DFT results

DFT-r2SCAN run on ordered Si₁.₅Ge₀.₅C [Cm] (remark: doubtful: it includes the strain energy of another functional's geometry) finished: formation energy = 0.50 eV/atom
PET-OMAD-S (machine-learned potential) run on Ga4Sn3Ge [I-42m] finished: formation energy = 0.05 eV/atom
DFT (LDA) run on TaMoO₄ [Pm] (remark: doubtful: it includes the strain energy of another functional's geometry) finished: formation energy = -2.46 eV/atom
DFT-PBEsol run on Na₂SrSiS₄ [I-42m] finished: formation energy = -1.31 eV/atom